Calculated properties

Compound & Symmetry & Functional & Remark & Magnetic moment per atom [μB/atom] \\
\hline
Sc₂Co₃Ru & R3̄m, No. 166 & r²SCAN & - & 0.7 \\
Pd₆Cu₇ & P6₃/mmc, No. 194 & r²SCAN & - & 0.0 \\
BeGeN₂ & Pmc2₁, No. 26 & r²SCAN & - & 0.0 \\
HfFeCu₂ & P1, No. 1 & r²SCAN & the magnetic order is undecided & 0.5 \\
Ba₄BiSbTe & I2₁2₁2₁, No. 24 & optB86b-vdW & - & 0.0 \\
Sc₄Ni₂In₃Si & I4/mmm, No. 139 & r²SCAN & - & 0.0 \\
MgVMo₃N₆ & P6̄c2, No. 188 & r²SCAN & - & 0.1 \\
In₂HfO₅ & P1̄, No. 2 & r²SCAN & - & 0.0 \\